compound	space group	system	functional	remark	result	measured
In2GaAl2As5	I-4m2	Zn substituting for Al, 1 in 6	HSE	-	substitutional energy 1.45 eV	-
MgCa₂PAs	Cmc2₁, no. 36	neutral arsenic vacancy defect (Vac_As), simulation box of 30 atoms	mTASK	-	cell spin magnetic moment 1 μB; maximum local spin moment 0.055 μB	-
LiSnAs	R-3m	neutral Sn-on-Li antisite, 24-atom cell, from the pure elements	WC	doubtful: it includes the strain energy of another functional's geometry	formation energy 1.90 eV	-
Ta2NbW2Mo4	C2/m	(100) surface, 19.3 Å film	vdW-DF-cx	-	density of electronic states g(E) within roughly 0.2 eV on either side of the Fermi level 0.632 states/eV per atom	-
PdCoSb₂	P3̄m1, no. 164	-	BEEF-vdW	-	density of electronic states g(E) within roughly 0.4 eV on either side of the Fermi level 0.598 states/eV per atom	-
alpha-As₂Te₃	C2/m, no. 12	-	PET-OMat-S+D3(BJ) (machine-learned potential)	-	enthalpy of formation -0.02 eV/atom	formation enthalpy = -38 kJ/mol
MgHfPt2Sb2	I-42d	-	HSE	-	calculated E_g^dir 0.173 eV	-
Cu₂CaO₃	Pmmn, no. 59	gallium atom occupying a copper lattice site (Ga_Cu), substitution level 1/16	r²SCAN	-	density of electronic states g(E) within roughly 0.4 eV on either side of the Fermi level 0.286 states/eV per atom	-